First-principles data

At the PBEsol (partly with r²SCAN force constants) + T-matrix and Boltzmann transport level, K on In's site in ZnInGaO4 (space group R3m) (ordered model, charge -2, no free-carrier scattering, 1e20 defects/cm³) (remark: the same calculation in r2SCAN missed its lab check on dopants that give free carriers; the defect's scattering is probably a little low; the real, disordered material conducts heat much less well) shows an in-plane (⊥ c) lattice thermal conductivity at room temperature of 21.9 W m⁻¹ K⁻¹ and a c-axis lattice thermal conductivity κ_L at room temperature of 15.1 W m⁻¹ K⁻¹. According to r²SCAN + T-matrix and Boltzmann transport, a Ba substitutional in diamond (carbon) (defect charge -2, concentration 1e20 cm⁻³, carrier-phonon scattering not included) (remark: this method missed its lab check on dopants that give free carriers) has a κ_ph at room temperature for a 20 nm phonon-boundary scattering length of 57.0 W m⁻¹ K⁻¹, a κ_ph at room temperature for a 100 nm phonon-boundary scattering length of 141 W m⁻¹ K⁻¹ and a κ_ph at room temperature for a 1000 nm phonon-boundary scattering length of 244 W m⁻¹ K⁻¹. At the r²SCAN + T-matrix and Boltzmann transport level, interstitial Mg in zinc-blende GaSb (space group F-43m) (charge +2, no free-carrier scattering, 1e20 defects/cm³) (remark: this method missed its lab check on dopants that give free carriers; the defect's scattering is probably a little low) shows a κ_ph at room temperature for a 20 nm phonon-boundary scattering length of 3.76 W m⁻¹ K⁻¹, a κ_ph at room temperature for a 100 nm phonon-boundary scattering length of 8.26 W m⁻¹ K⁻¹ and a κ_ph at room temperature for a 1000 nm phonon-boundary scattering length of 17.8 W m⁻¹ K⁻¹. According to r²SCAN + T-matrix and Boltzmann transport, an Au dopant on a Si site in zincblende GeSi (ordered host, 1×10²⁰ defects per cm³ in charge state +1, excluding free-carrier scattering) (remark: this method missed its lab check on dopants that give free carriers; rough, as its electronic state depends on the k-points; the real, disordered material conducts heat much less well; sensitive to a small gap between the defect's levels) has a κ_lat at room temperature with the defects modeled as pure mass disorder of 41.0 W m⁻¹ K⁻¹ and a lattice thermal conductivity κ_L at room temperature including only the force-constant perturbation of the defect of 23.3 W m⁻¹ K⁻¹.